HSE06 hybrid DFT predicts that N on O's site next to Si on Y's site in cubic Y2O3 (Ia-3) (charge +3, spin 1/2, on the Y site with 6 O at a mean 2.28 Å, about C1 symmetry, nucleus: Y with 6 O at 2.18 to 2.47 Å, 3.37 Å from the atom with the most spin) (remark: the isotropic part lacks core polarization) has an isotropic part of the ⁸⁹Y hyperfine tensor of -5.92 MHz and an anisotropic ⁸⁹Y hyperfine parameter b (A∥ = a + 2b) of -0.86 MHz.